DFT results

Calculations on Ba2FeMoO6 [P4/mmm] (P4/mmm order with 33% unlike pairs) with PBE+U (remark: doubtful: it includes the strain energy of another functional's geometry) yield an energy difference ΔE with respect to the Fm-3m ordered configuration of 52.77 meV atom⁻¹.